Formula	Symmetry	Case	Method	Remark	Defect formation energy [eV]
PdGa5	I4/mcm	neutral Ga-on-Pd antisite, 24-atom cell, Pd-rich	DFT (PBEsol)	doubtful	2.67
Ti2NiAl	#123	neutral H interstitial defect, relative to the pure elements, supercell of 32 atoms	BLYP	doubtful: it includes the strain energy of another functional's geometry	-0.03
V3O7	#59	neutral vanadium vacancy defect (8-fold site), in the oxygen-rich limit, using a cell of 40 atoms	MS1	doubtful: it includes the strain energy of another functional's geometry	0.64
ordered Hf0.125Ti0.875N	#65	neutral Ti vacancy defect (site 3 of 4), relative to the pure elements, supercell of 32 atoms	PET-MAD-S 1.6 (machine-learned potential)	-	2.88
Cd2Hg2Zn3Te7	#8	neutral Cd-on-Hg antisite defect (site 2 of 2), relative to the pure elements, supercell of 42 atoms	DFT (PBEsol)	-	-0.49
ZrSeTe	-	neutral Zr vacancy defect in a sheet, relative to the pure elements, supercell of 36 atoms	DFT (PBEsol)	-	4.47
Fr2ScInCl6	#225	neutral interstitial Sc, relative to the pure elements, supercell of 30 atoms	SCAN+rVV10	doubtful: it includes the strain energy of another functional's geometry	2.72
YInGeS4	#4	neutral In vacancy defect, relative to the pure elements, supercell of 28 atoms	hybrid DFT (HSE06)	doubtful: it includes the strain energy of another functional's geometry	1.21
TiVCSi	Pmm2	neutral C interstitial, 32-atom cell, from the pure elements	vdW-DF2	doubtful: it includes the strain energy of another functional's geometry	0.86
Hf4ZnGaN2	P-6m2	neutral Ga vacancy, 32-atom cell, from the pure elements	DFT (PBEsol)	-	3.19
PbB2ZrO6	#148	neutral O vacancy defect, relative to the pure elements, supercell of 30 atoms	r2SCAN+rVV10	doubtful: it includes the strain energy of another functional's geometry	6.45
Sr2Ag4Zn3In	#115	neutral Zn-on-Ag antisite defect (site 2 of 3), relative to the pure elements, supercell of 30 atoms	DFT (r2SCAN)	-	0.03